DFT results

harmonic transition-state theory on rev-vdW-DF2 run on dissociation of adsorbed CF2 into adsorbed CF and F on Ir(100) (remark: this method missed its lab check on barriers) finished: lg(k_fwd/s⁻¹) at 200 °C = 8.4, lg(k_fwd/s⁻¹) at 300 °C = 9.2, lg(k_fwd/s⁻¹) at 400 °C = 9.8, log₁₀(k_−1/s⁻¹), reverse step, per site with θ = 1 for each reacting adsorbate, T = 300 °C = 3.1
r²SCAN+rVV10 run on monolayer of SnS-type PbGeTe2 whose upper sublayer holds Ge and Te and whose lower sublayer holds Pb and Te, clamped-lattice coherent switching, path coordinate s taken over all atoms (remark: not checked against measurements) finished: polar shift of the metal sublattice along the armchair (AC) direction at s = 0.13 Å = 0.27 Å, polar shift of the metal sublattice along the armchair (AC) direction at s = 0.25 Å = 0.20 Å, polar shift of the metal sublattice along the armchair (AC) direction at s = 0.38 Å = 0.11 Å, polar shift of the metal sublattice along the armchair (AC) direction at s = 0.51 Å = 0.00 Å, polar shift of the metal sublattice along the armchair (AC) direction at s = 0.61 Å = -0.08 Å, polar shift of the metal sublattice along the armchair (AC) direction at s = 0.7 Å = -0.15 Å